DFT (r2SCAN) predicts that FeCo<sub>2</sub> (P4/mmm, No. 123) (remark: metallic, and in good metals electrons carry most of the heat) has a B/G ratio of 1.75, a longitudinal sound velocity of 6.43 km s⁻¹, a transverse sound velocity of 3.66 km s⁻¹, an average sound velocity of 4.07 km s⁻¹, a T<sub>Debye</sub> of 541 K and a minimum lattice thermal conductivity of 1.5 W m-1 K-1.
DFT (r2SCAN) predicts that TaCoSi (Pnma, No. 62) has an interband imaginary permittivity ε″ at 0.5 eV of 32, an interband imaginary permittivity ε″ at 0.75 eV of 28, an interband imaginary permittivity ε″ at 1 eV of 32, an interband imaginary permittivity ε″ at 1.25 eV of 40, an interband imaginary permittivity ε″ at 1.5 eV of 36 and an interband imaginary permittivity ε″ at 2 eV of 24.
r2SCAN+rVV10 gives AmS<sub>2</sub>Cl<sub>2</sub> (C2/m, No. 12) an effective electron mass in the b direction of 2.9 m_e, an effective mass of conduction electrons along a direction inclined 14° to the reciprocal lattice vector a* of 3.3 m_e and an electron mass 14° off the c-axis of 17 m_e.
DFT (r2SCAN) predicts that Ca<sub>2</sub>SnGe (P2<sub>1</sub>/m, No. 11) has a reflectivity at 450 nm of 44 %, a reflectivity at 550 nm of 47 %, a reflectivity at 633 nm of 41 % and a reflectivity at 650 nm of 39 %.
hybrid DFT (HSE06) gives Na2FeU2(C2O4)6·4H2O (P-1) a largest absolute integrated magnetization in any Fe atomic sphere of 3.54 μ_B and a largest absolute integrated magnetization in any U atomic sphere of 1.74 μ_B.
DFT (r2SCAN) predicts that Ca<sub>8</sub>CuZn<sub>2</sub> (Cm, No. 8) has a ΔH<sub>f</sub> of -0.03 eV/atom.
DFT (r2SCAN) predicts that K<sub>3</sub>Na<sub>2</sub>ZnF<sub>9</sub> (P-3m1, No. 164) has a magnetization of 0.11 T and a P(E<sub>F</sub>) of -100 %.
DFT (r2SCAN) predicts that TaCuSi (Imma, No. 74) has a worst-axis ρ<sub>0λ</sub> of 49.2 ×10⁻¹⁶ Ω m².
r2SCAN+rVV10 gives Rb<sub>2</sub>Sc<sub>2</sub>ZrTe<sub>6</sub> (C2/m, No. 12) an E above hull of 1 meV per atom, a cohesive energy of 4.19 eV/atom, a ρ of 4.73 g/cm³ and an E<sub>form</sub> (SOC) of -1.352 eV/atom.
DFT (r2SCAN) predicts that CaCo<sub>2</sub>Ge<sub>2</sub> (P4/nmm, No. 129) has an average Ca Bader charge of 1.39 e, an average Co Bader charge of -0.32 e and an average Ge Bader charge of -0.38 e.
DFT (r2SCAN) predicts that TiV<sub>5</sub>Mo<sub>6</sub> (Immm, No. 71) has a worst-axis ρ<sub>0λ</sub> of 7.75 ×10⁻¹⁶ Ω m².
r2SCAN+U predicts that Ba2PaWO6 (Fm-3m) has a total magnetic moment per atom of 0.00 μB/atom.
DFT (r2SCAN) predicts that ErYO<sub>2</sub>Se (P3m1, No. 156) has a m<sub>h</sub>* (ab plane) of 0.53 m_e and a hole effective mass along the c axis of 4.9 m_e.
DFT (r2SCAN) predicts that Zr<sub>5</sub>Fe<sub>2</sub>Bi (I4/mcm, No. 140) has a cell volume per atom of 20.8 Å³/atom.
r2SCAN+rVV10 gives Ba8IrPt3 (R-3m) a Fermi-level DOS projected onto Ba 5d orbitals (per eV per Ba atom) of 0.45, a Fermi-level DOS projected onto Ir 5d orbitals (per eV per Ir atom) of 0.091 and a Fermi-level DOS projected onto Pt 5d orbitals (per eV per Pt atom) of 0.032.
DFT (r2SCAN) gives Hf<sub>3</sub>Al (Pm-3m, No. 221) a bare plasma frequency ω<sub>pl</sub> of 3.72 eV, a Fermi-surface rms average of v<sub>F</sub> of 3.68 ×10⁵ m/s and a bulk resistivity × electron mean free path of 13.8 ×10⁻¹⁶ Ω m².
DFT (r2SCAN) predicts that FePt<sub>9</sub>Zn<sub>2</sub> (P4/mmm, No. 123) has an EFG tensor eigenvalue V<sub>zz</sub> for Fe of 0.50 ×10²¹ V/m², a Fe quadrupolar asymmetry parameter η<sub>Q</sub> of 0.00, an EFG tensor eigenvalue V<sub>zz</sub> for Zn of 0.14 ×10²¹ V/m², a Zn quadrupolar asymmetry parameter η<sub>Q</sub> of 0.00, a magnitude of the Zn quadrupole coupling constant of 0.402 MHz and a highest nuclear quadrupole resonance frequency of zinc of 0.121 MHz.
DFT (r2SCAN) gives PtGaO<sub>2</sub> (R-3m, No. 166) a 400–700 nm absorption cross section per volume of a sphere in water in the small-particle limit of 21 μm²/μm³ and a 700–1350 nm absorption cross section per volume of a sphere in water in the small-particle limit of 7.8 μm²/μm³.
DFT (r2SCAN) predicts that BaNbO<sub>2</sub>N (P4/mmm, No. 123) has a m<sub>h</sub>* (ab plane) of 0.92 m_e and a hole effective mass along the c axis of 0.15 m_e.
hybrid DFT (HSE06) gives Ag2InSbS4 (Pmn21) a calculated smallest direct gap of 2.24 eV, a calculated fundamental gap including spin–orbit effects of 1.98 eV and a calculated E<sub>g</sub>^dir (with SOC) of 2.21 eV.
hybrid DFT (HSE06) gives Na<sub>2</sub>PtS<sub>3</sub> (C2/m, No. 12) a calculated smallest direct gap of 2.31 eV, a calculated fundamental gap including spin–orbit effects of 2.07 eV and a calculated E<sub>g</sub>^dir (with SOC) of 2.33 eV.
r2SCAN+rVV10 predicts that Ba<sub>4</sub>HfAs<sub>4</sub> (P4<sub>2</sub>/nmc, No. 137) has a cell volume per atom of 35.0 Å³/atom.
r2SCAN shifted to the HSE06 gap predicts that Rb<sub>4</sub>CdPu<sub>3</sub>O<sub>12</sub> (Im-3m, No. 229) has a direct absorption coefficient at 589 nm of 14 per μm and a photovoltaic efficiency limit of a 0.5 μm film from direct optical transitions of 20.2 %.
r2SCAN+U predicts that Na3MgMn2O6 (P1) has a conduction-band effective mass at 15° from [1−10] of 2.5 m_e and a conduction-band effective mass at 15° from [10−1] of 3.9 m_e.
hybrid DFT (HSE06) predicts that LiSrAsS<sub>3</sub> (P2<sub>1</sub>/c, No. 14) has a calculated band gap E<sub>g</sub> of 2.62 eV.
DFT (r2SCAN) gives Nb<sub>5</sub>Cr<sub>4</sub>Ru (P4/mmm, No. 123) a bulk modulus B<sub>0</sub> of 199 GPa.
DFT (r2SCAN) predicts that Ta<sub>2</sub>Co<sub>2</sub>In (P4/mbm, No. 127) has a Fermi-level density of states of 0.28 per eV per atom.
r2SCAN+rVV10 gives AgInSnSe<sub>4</sub> (I-4, No. 82) a splitting of the top two valence bands of 0.00 eV.
r2SCAN+U gives BaPbNiF<sub>6</sub> (P3, No. 143) an in-plane (ab) electron effective mass of 7.5 m_e and an electron effective mass m<sub>e</sub>* along the c direction of 3.9 m_e.
DFT (r2SCAN) gives NiAs-type CrTe an average imaginary part of the interband relative permittivity (800–2500 nm) of 16.
DFT (r2SCAN) gives Y<sub>2</sub>PdPt<sub>3</sub>Ga<sub>4</sub> (P-4m2, No. 115) a L* of 78, a colour parameter a* of 4, a b* value of 6 and a CIELAB chroma C* of 7.
r2SCAN+rVV10 predicts that C<sub>2</sub>H<sub>5</sub>Cl (P2<sub>1</sub>/c, No. 14) has a bulk modulus B<sub>0</sub> of 9 GPa.